First-principles data

Calculations on LaAmZr2O7 (Imma) with r2SCAN meta-GGA yield a magnetisation of 0.45 T.
Calculations on ZnMnCr4S8 (F-43m) with r2SCAN meta-GGA yield a magnetisation of 0.32 T.
Calculations on C36H28CuN2O2 (P-1) with r2SCAN+rVV10 yield a magnetisation of 0.018 T.
Calculations on Na3LiU3S8 (R-3m) with r2SCAN meta-GGA yield a magnetisation of 0.19 T.
With r2SCAN+U, we obtain for Na2UBr6 (P-3m1) a magnetisation of 0.078 T.
Calculations on Rb4Sc3PaSe8 (R-3m) with r2SCAN+rVV10 yield a magnetisation of 0.046 T and a spin polarisation at Fermi level of 71 %.
With r2SCAN+U, we obtain for K2ScV3F12 (R-3m) a magnetisation of 0.32 T and a spin polarisation at Fermi level of 100 %.
Calculations on Ni6Rh5Pt (Immm) with r2SCAN meta-GGA yield a magnetisation of 0.81 T and a spin polarisation at Fermi level of -56 %.